First-principles data

- monoclinic Co2O6PaRb3 in C2/m: r²SCAN+U Rb 4p orbital occupancy per atom 5.9, band center ε_4p − E_VBM of occupied Rb states -11.04 eV, Co 3d orbital occupancy per atom 7.2, band center ε_3d − E_VBM of occupied Co states -2.85 eV, Pa 6d orbital occupancy per atom 1.7, band center ε_6d − E_VBM of occupied Pa states -3.58 eV
- orthorhombic GeNORb in Pca21: r2SCAN V_zz(N) -7.49 ×10²¹ V/m², N-site field-gradient asymmetry parameter 0.08, absolute value of eQV_zz/h at the nitrogen nucleus 3.70 MHz, maximum nitrogen nuclear quadrupole resonance (NQR) frequency 2.85 MHz
- Tl3Ag2PaSe6 in C2/m: r²SCAN+rVV10 imaginary part of the interband dielectric function at 0.5 eV 17, imaginary part of the interband dielectric function at 0.75 eV 13, imaginary part of the interband dielectric function at 1 eV 9.4, imaginary part of the interband dielectric function at 1.25 eV 7.0, imaginary part of the interband dielectric function at 1.5 eV 6.7, imaginary part of the interband dielectric function at 2 eV 9.5
- cubic Er3Fe5O12 in Ia-3d: r²SCAN+U E_f -2.61 eV/atom
- monoclinic CoF8Li3Na3 in C2/m: r²SCAN+U nearest-neighbour Co–F distance 2.02 angstrom, nearest-neighbour Li–F distance 2.07 angstrom, nearest-neighbour Na–F distance 2.26 angstrom
- Tl3Pb2PaS6 in C2/m: r²SCAN+rVV10 m_h* along [101] 0.84 m_e, hole effective mass along b 1.1 m_e, effective hole mass 3° away from the [10−1] direction 1.6 m_e
- rhombohedral GdLiPo2 in R-3m: r²SCAN+rVV10 mean atoms-in-molecules (AIM) basin volume for Li 4.4 Å³, mean atoms-in-molecules (AIM) basin volume for Gd 19.6 Å³, mean atoms-in-molecules (AIM) basin volume for Po 49.9 Å³
- tetragonal As2HfSc2 in P4/mbm: r2SCAN density of states at the Fermi level 0.45 per eV per atom
- Ta2MnCoIr2Zn2 in P-4m2: r2SCAN Ir 5d orbital occupancy per atom 8.1, Ir 5d-band center vs. E_F (occupied states) -3.62 eV, Zn 3d orbital occupancy per atom 9.9, Zn 3d-band center vs. E_F (occupied states) -7.46 eV
- cubic InLa4Pd12 in Im-3m: r2SCAN unscreened Drude plasma energy 2.87 eV, lowest plasmon excitation energy 10.11 eV, fraction of incident sunlight absorbed by an opaque specimen 49 %, visible light transmission (VLT) through a 10 nm film 24 %, mean interband ε″ (800–2500 nm) 27
- chalcopyrite Ga0.5Al0.5As in I-42d: GW (G₀W₀@r²SCAN) theoretical bandgap energy 2.32 eV
- hexagonal SiSn2Sr6 in P-62m: r2SCAN wavelength of the reflectance dip 410 nm, dip reflectance 36 %